With DLPNO-CCSD(T)/CBS//B3LYP-D4 plus ωB97M-V/SMD solvation with no outer waters, we obtain for the formation of [Cd(C3H4N2)(H2O)5]²⁺ from [Cd(H2O)7]²⁺ and C3H4N2 with release of 2 H2O in aqueous solution (ligand, in any protonation state: imidazole) (remark: the same calculation in ωB97M-V/SMD missed its lab check; the method's mean absolute error on like measurements is 9.5 log units) a binding constant expressed as log10 K at 25 °C of 5.8.
Calculations on TiBr4 adsorbed on clean Cu(111) surface (slab cell with a surface area of 0.88 nm²) with r2SCAN+rVV10 yield a non-dissociative adsorption energy (negative if bound) of -1.97 eV.
Calculations on As on Cd's site in wurtzite CdSe (P63mc) with r2SCAN+rVV10 yield a closest arsenic–selenium distance, charge state 0 of 2.60 Å and a displacement of As from the lattice site in charge state 0 of 0.67 Å.
Calculations on Ge (Fd-3m) (in uniaxial strain normal to (110), lateral lattice held) with r²SCAN yield a σ_true at 18% tensile strain of 14.6 GPa, a σ_true at 21% tensile strain of 15.3 GPa, a σ_true at 24% tensile strain of 15.5 GPa, a σ_true at 27% tensile strain of 15.5 GPa and a σ_true at 30% tensile strain of 15.2 GPa.
With GGA-PBEsol, we obtain for Ge randomly substituted for Si in cobalt disilicide (Fm-3m) (concentration 4% on the silicon sublattice, 2.9 per 100 sites overall) a crystal density of 5.24 g/cm³ and a volumetric strain with respect to the ideal crystal with an equal number of sites (error bar of at least 0.5 percentage points) of 0.5 %.
Calculations on Sn diffusing interstitially in monoclinic hafnium oxide (P2_1/c) (path: the lowest for long-range travel within one plane, charge +4) with GGA-PBEsol (remark: not checked against measurements) yield a migration energy of 2.30 eV.
With ωB97X-D3(BJ), we obtain for gaseous ZnCpEt⁻ (doublet, rearranged, anion of: (cyclopentadienyl)(ethyl)zinc) (remark: the ion is at best metastable) a ZPE correction of 3.971 eV.
With r²SCAN, we obtain for the coincidence interface of Ir(111) with TiN(001) (coincidence-site match of 16:11 surface cells, θ = 4.3°, TiN strain 3.6%, 0.3%) (remark: an idealized interface; the partner is strained, as a thick film wouldn't be; a lower structure may exist) a shortest Ir-N distance across the interface of 2.13 Å and a shortest Ir-Ti distance across the interface of 2.52 Å.